Computed values

* Zr3HfO8 (Immm), neutral vacancy on the O sublattice (site 1 of 3), vs. pure elements, 24 atoms/cell: SevenNet-l3i5 (machine-learned potential) defect formation energy 6.54 eV
* Sn2MgBr6 (P-31m): PBEsol lowest zone-centre optic mode frequency (negative when imaginary) 22.53 cm-1
* MoWS2Se2 (P-6m2), neutral Se self-interstitial, vs. pure elements, 24 atoms/cell: PBE+D3(BJ) defect formation energy 3.73 eV
* ZrHfO4 (P2_1), (001) face, 15.9 Å thick film: PBEsol calculated energy gap 3.22 eV
* Cd2ZnMg3Te6 (P31m): HSE06 calculated energy gap 2.16 eV
* BiSr2 (I4/mmm), (100) face, 7.5 Å thick film: PBEsol surface formation energy 0.54 J/m2
* Ag2NiSn (P4/nmm), (100) surface, 8.3 Å film: PBEsol surface formation energy 1.09 J/m2
* α-GeSe, isolated sheet, thickness of 4 layers: LDA (remark: doubtful) cleavage energy 0.38 J/m2
* TlCu2Se2 (I4/mmm), S-on-Se substitution, 25% S doping: r2SCAN a-axis length 3.833 angstrom, lattice parameter c 14.17 angstrom, mean dopant–neighbour distance over the 4 closest atoms 2.324 angstrom, relative change in mean atomic volume -2.176 %
* Cs4IBr3 (Im-3m): MS2 ΔHf -1.89 eV atom⁻¹
* wurtzite InN (P63mc), (11-20) surface, 10.7 Å film: PBEsol+D3 VBM depth below vacuum 5.31 eV
* Al4As3P (P-43m): AM05 (remark: doubtful: it includes the strain energy of another functional's geometry) energy relative to the composition-weighted average of AlP and AlAs in their F-43m forms 5.196 meV per atom
* AlWMo (I4mm), (100) surface, 8.1 Å film: PBEsol calculated energy gap 0.00 eV
* CsGaS2-mC16 (C2/c), neutral Cs vacancy, 32-atom cell: r²SCAN+D3(BJ) largest on-site spin moment 0.058 Bohr magnetons
* AlYO3 (R32): PBEsol theoretical density 4.807 g/cc, average nearest-neighbor distance ⟨dNN⟩ 2.008 angstrom, a-axis length 5.336 angstrom, lattice parameter c 13.78 angstrom, average distance between Y and its 6 nearest neighbours 2.257 angstrom; vs experiment: AlYO3 (perovskite, Pnma): density 5.37 g/cm³ (single crystal)
* TaGaSr2O6 (I4/m): MACE-MPA-0+D3(BJ) (machine-learned potential) ΔHf -3.02 eV atom⁻¹
* Ge2N2O (Cmc2_1): r2SCAN largest normal-mode wavenumber at the simulation cell's Brillouin-zone center 912.9 cm-1
* BiSbSTe2 (Pm): PBE0@PBE calculated energy gap 1.10 eV
* Cd2MgSe3 (P3m1), S-on-Se substitution (next to 4 Cd), 1 of 12 replaced: PBE a-axis length 4.324 angstrom, lattice parameter c 10.56 angstrom, mean dopant–neighbour distance over the 4 closest atoms 2.585 angstrom, relative change in mean atomic volume -1.127 %
* InGaNAs, (11-20) film, about 8 Å thick (on the ordered crystal's own axes): PBE electron affinity 4.56 eV
* Sn3CuAu2 (R-3c): PBEsol lowest zone-centre optic mode frequency (negative when imaginary) 44.81 cm-1
* ZnAg (R-3m): PBE density of states N(E) averaged over approximately EF ± 0.4 eV 0.273 states/eV per atom
* LiNa3I4 (R-3m), (10-10) face, 3.9 Å thick film: r2SCAN (remark: doubtful: it includes the strain energy of another functional's geometry) surface formation energy 0.22 J/m2
* NiLiO2 (C2/m), (100) face, 4.7 Å thick film: LDA magnetization M 0.23 μB per atom
* CdZn4S4Se (Cm), neutral Zn vacancy (site 1 of 4), 30-atom cell, from the pure elements: LDA (remark: doubtful: it includes the strain energy of another functional's geometry) defect formation energy 3.50 eV
* orthorhombic FeB4, (010) face, 7.9 Å thick film: LDA (remark: doubtful) density of states N(E) averaged over approximately EF ± 0.2 eV 0.372 states/eV per atom
* Rb4GeS4 (P-43m): PBEsol a-axis length 6.561 angstrom
* Mg3Sb2 (C2/m), neutral Sb self-interstitial, -2% biaxial (10-10) strain, 30-atom supercell, Mg-rich conditions: PET-OMat-S (machine-learned potential) defect formation energy 2.73 eV
* W2MoGeSi5 (Cm), (010) surface, 4.5 Å film: PBEsol surface formation energy 2.32 J/m2
* ZnSe, slab cut parallel to the (110) plane, thickness of about 10 Å, with substitution of the outermost Se by S: HSE06@PBE calculated direct gap Eg,dir 2.830 eV
* SnSi2 (I4/mmm), (110) face, 11.8 Å thick film: vdW-DF-cx surface formation energy 0.79 J/m2
* PtTe (R-3m), Pd-on-Pt substitution, 1 of 14 replaced: LDA density of states N(E) averaged over approximately EF ± 0.4 eV 0.461 states/eV per atom